First-principles data

Task: estimate the LC-ωPBE-D3(BJ)/SMD//B3LYP-D4 result for the aqueous cleavage of the Si-H bond of Si(OSiH3)3-H (a cluster model of silicon's native oxide) by F⁻ with NH4⁺ (3 further explicit waters, etchant at 1 mol/L, its parts already together, associative path) (remark: this method missed its lab check; B3LYP-D4 and ωB97M-V disagree, so the saddle may be misplaced).
Answer: overall free-energy barrier ΔG‡ (25 °C, largest climb from the reactants or any earlier minimum) 81.7 kJ mol⁻¹ and base-10 logarithm of the per-bond Eyring rate in s⁻¹ at 25 °C and a pre-associated etchant concentration of 1 mol L⁻¹ -1.5